[r2SCAN0] SiO2 (C2), Sb substituting for Si (site 3 of 3), 1 in 8: calculated energy separation between the highest filled and lowest empty states = 3.173 eV, net μ_spin per cell = 1 μ_B, largest atomic spin magnetic moment = 0.219 μ_B
[DFT (PBE)] Ga₃NP₂ (P3m1), As-on-N substitution, 1 out of 4: calculated energy separation between the highest filled and lowest empty states = 0.000 eV
[DFT-LDA] InGaPAs (R3m), neutral Ga-on-In antisite, 28-atom cell: calculated energy separation between the highest filled and lowest empty states = 0.000 eV
[DFT (PBEsol)] BaMn2Sb2 (I4/mmm), neutral H interstitial, 25-atom cell: calculated energy separation between the highest filled and lowest empty states = 0.000 eV
[r2SCAN meta-GGA] hexagonal WSi₂, neutral O interstitial, 27-atom supercell: calculated energy separation between the highest filled and lowest empty states = 0.000 eV
[DFT (PBEsol)] Al₃Ga₃PSb₅ (P3m1), neutral Al vacancy defect (site 1 of 3), 36-atom supercell (remark: doubtful: the moment doesn't fit the electron count, so bands are partly filled on this k-mesh): calculated energy separation between the highest filled and lowest empty states = 0.000 eV
[HSE06 hybrid DFT] AlPS₄ (I222), I-on-S substitution, doped with 4.17% iodine: calculated energy separation between the highest filled and lowest empty states = 1.357 eV, largest atomic spin magnetic moment = 0.233 μ_B
[r2SCAN+D4] Ga₅InAs₂Sb₄ (P3m1), neutral As vacancy defect (next to 1 Ga and 3 In), 36-atom supercell: calculated energy separation between the highest filled and lowest empty states = 0.000 eV
[DFT-LDA] Ga4AlSb5 (Cm) (remark: doubtful: the result may owe much to the strain of another method's geometry): calculated energy separation between the highest filled and lowest empty states = 0.096 eV
[DFT (PBE)] PtYSb (F4̄3m): calculated energy separation between the highest filled and lowest empty states = 0.096 eV
[PBE+D4] Ga₂In₂Se₃Te (P3m1), Sb-on-Te substitution, 1 out of 4 (remark: doubtful: the moment doesn't fit the electron count, so bands are partly filled on this k-mesh): calculated energy separation between the highest filled and lowest empty states = 0.000 eV
[HSE06 hybrid DFT] Mo₃KTe₃ (P6₃/m): calculated energy separation between the highest filled and lowest empty states = 0.000 eV
[DFT (PBEsol)] GaIn₂As₃ (Imm2) (remark: doubtful: it relaxed to a cell whose proportions differ from the given one's by over 8%): calculated energy separation between the highest filled and lowest empty states = 0.000 eV
[HSE06@PBE] Ta3NbO10 (Cm), N substituting for O (site 4 of 8), 5% N: calculated energy separation between the highest filled and lowest empty states = 2.175 eV, net μ_spin per cell = 1 μ_B, largest atomic spin magnetic moment = 0.246 μ_B
[DFT (PBEsol)] LaCI, neutral I vacancy defect in a sheet, 24-atom supercell: calculated energy separation between the highest filled and lowest empty states = 0.000 eV
[DFT (PBEsol)] AlGa₂AsSb₂ (Imm2), neutral Ga vacancy defect (next to 2 As and 2 Sb), 30-atom supercell: calculated energy separation between the highest filled and lowest empty states = 0.000 eV